Calculated properties

crystal	symmetry	functional	formation energy [eV per atom]
RbCoO2	#122	r2SCAN	-1.43